DFT results

DFT-r2SCAN predicts that the (110) facet of RuPt₅ in P4/mmm (3.9 Å thick layer) has a ⟨dNN⟩ of 2.622 Å, a vertical distance between the film's topmost and bottommost nuclei of 1.978 Å and a smallest interatomic separation of 2.396 Å. DFT-r2SCAN predicts that the (10-10) facet of V₃Mo₃Sb₂ in R32 (6.1 Å thick layer) has a ⟨dNN⟩ of 2.438 Å, a vertical distance between the film's topmost and bottommost nuclei of 4.787 Å and a smallest interatomic separation of 2.268 Å. DFT-PBEsol predicts that the (10-10) surface of Pb2Sn2SeTe3 in R-3m (3.8 Å film) has a ⟨dNN⟩ of 2.890 Å, a vertical distance between the film's topmost and bottommost nuclei of 2.919 Å and a smallest interatomic separation of 2.653 Å. DFT-HSE06 predicts that the (100) facet of KInTe₂ in I4/mcm (8.6 Å thick layer) has a ⟨dNN⟩ of 3.008 Å, a vertical distance between the film's topmost and bottommost nuclei of 7.546 Å and a smallest interatomic separation of 2.806 Å.